Calculations on the Ni-Cu-Sn compound NiCu5Sn2 [Pmm2, #25] with PBEsol yield a mean atomic volume of 14 A^3/atom.
Calculations on Hf3ZrBi2As2 (hafnium zirconium bismuth arsenide) [P3m1, #156] with PET-OMAD-S (machine-learned potential) yield a G_VRH of 54.60 GPa, a Young's modulus E in the Hill approximation of 140.2 GPa, a C11 of 150.1 GPa, a C12 of 71.06 GPa, a C13 of 93.29 GPa and a C33 of 168.1 GPa.
Calculations on As2S3 [Pnma] (on the lattice of Sb2S3) with r2SCAN+D3(BJ) yield an average nearest-neighbour interatomic distance of 2.287 Å and an average first-shell bond length around the As site of 2.491 Å.
With PBEsol, we obtain for V2CoNiSi2 [P-4m2] (-0.5% biaxial strain in the (001) plane) a lattice strain perpendicular to the (001) planes of 0.451 %.